Computed values

When Rb₂BiInBr₆ (I4/m) is calculated with r2SCAN+rVV10, the maximum eigenvalue of the hole effective-mass tensor is 0.23 m_0, the vertical energy spacing from the valence band edge to the next band below is 2.67 eV, the minimum energy separation to the next conduction band for states near the CBM is 0.30 eV, the smallest separation ΔE_min to the next band for near-edge hole states is 2.53 eV and the average effective mass of the heavier carrier is 0.22 m_0.
We ran r2SCAN+rVV10 on BaHf₂SnO₆ (R3m) and found that its maximum eigenvalue of the hole effective-mass tensor is 1.45 m_0, its vertical energy spacing from the valence band edge to the next band below is 1.08 eV, its minimum energy separation to the next conduction band for states near the CBM is 0.00 eV, its smallest separation ΔE_min to the next band for near-edge hole states is 0.98 eV, its average effective mass of the heavier carrier is 1.23 m_0 and its mean effective mass ratio max(m_e*, m_h*)/min(m_e*, m_h*) is 1.51.
When LiAlSnS₄ (I4̄) is calculated with r²SCAN, the maximum eigenvalue of the hole effective-mass tensor is 3.43 m_0, the vertical energy spacing from the valence band edge to the next band below is 0.44 eV, the min[E_CB2(k) − E_CB1(k)] for k near the CBM is 0.91 eV, the smallest separation ΔE_min to the next band for near-edge hole states is 0.17 eV, the absolute CBM offset between spin channels is 0.00 eV and the energy separation between the VBM and the opposite-spin valence band edge is 0.00 eV.
When SbI₃Cl₈ (P1̄) is calculated with r2SCAN+rVV10, the maximum eigenvalue of the hole effective-mass tensor is 10.04 m_0, the vertical energy spacing from the valence band edge to the next band below is 0.56 eV, the minimum energy separation to the next conduction band for states near the CBM is 0.54 eV, the smallest separation ΔE_min to the next band for near-edge hole states is 0.26 eV, the largest effective mass of either carrier type along any direction is 10.04 m_0 and the larger of the electron and hole density-of-states effective masses is 5.30 m_0.
We ran r2SCAN+rVV10 on Rb₂NaTlI₆ (Fm3̄m) and found that its maximum eigenvalue of the hole effective-mass tensor is 1.33 m_0, its vertical energy spacing from the valence band edge to the next band below is 0.00 eV, its minimum energy separation to the next conduction band for states near the CBM is 3.86 eV, its smallest separation ΔE_min to the next band for near-edge hole states is 0.00 eV, its absolute CBM offset between spin channels is 0.00 eV and its energy separation between the VBM and the opposite-spin valence band edge is 0.00 eV.
When SiSe₂ (Pna2₁) is calculated with r2SCAN+rVV10, the maximum eigenvalue of the hole effective-mass tensor is 2.68 m_0, the vertical energy spacing from the valence band edge to the next band below is 0.15 eV, the minimum energy separation to the next conduction band for states near the CBM is 0.00 eV and the smallest separation ΔE_min to the next band for near-edge hole states is 0.09 eV.
When ScAl₃C₃ (P6₃/mmc) is calculated with r2SCAN+rVV10, the maximum eigenvalue of the hole effective-mass tensor is 1.11 m_0, the vertical energy spacing from the valence band edge to the next band below is 0.38 eV, the minimum energy separation to the next conduction band for states near the CBM is 0.10 eV, the smallest separation ΔE_min to the next band for near-edge hole states is 0.29 eV and the limited electron DOS mass is 1.11 m_0.
We ran r2SCAN+rVV10 on BaMn₂Sb₂ (I4/mmm) and found that its maximum eigenvalue of the hole effective-mass tensor is 1.96 m_0, its vertical energy spacing from the valence band edge to the next band below is 0.36 eV, its minimum energy separation to the next conduction band for states near the CBM is 0.02 eV and its smallest separation ΔE_min to the next band for near-edge hole states is 0.15 eV.
When Cu2WS4 (P-42m) is calculated with r2SCAN+rVV10, the maximum eigenvalue of the hole effective-mass tensor is 1.23 m_0, the vertical energy spacing from the valence band edge to the next band below is 0.00 eV, the minimum energy separation to the next conduction band for states near the CBM is 0.51 eV, the smallest separation ΔE_min to the next band for near-edge hole states is 0.00 eV and the mean valence-band hole mass parallel to the layers is 1.23 m_0.
When CaAgP (P63/mmc) is calculated with r2SCAN+rVV10, the maximum eigenvalue of the hole effective-mass tensor is 0.776 m_0, the vertical energy spacing from the valence band edge to the next band below is 0.00 eV and the limited electron DOS mass is 1.62 m_0.
We ran r²SCAN on Mg5CdTe2O12 (P1) and found that its maximum eigenvalue of the hole effective-mass tensor is 13.45 m_0, its vertical energy spacing from the valence band edge to the next band below is 0.31 eV, its minimum energy separation to the next conduction band for states near the CBM is 1.79 eV, its smallest separation ΔE_min to the next band for near-edge hole states is 0.05 eV, its absolute CBM offset between spin channels is 0.00 eV and its energy separation between the VBM and the opposite-spin valence band edge is 0.00 eV.
We ran r2SCAN+rVV10 on PbCdI₄ (C2/m) and found that its maximum eigenvalue of the hole effective-mass tensor is 1.40 m_0, its vertical energy spacing from the valence band edge to the next band below is 0.65 eV, its minimum energy separation to the next conduction band for states near the CBM is 0.62 eV, its smallest separation ΔE_min to the next band for near-edge hole states is 0.51 eV, its minimum in-plane m_e* is 0.33 m_0 and its ratio of maximum to minimum in-plane electron effective mass is 1.5.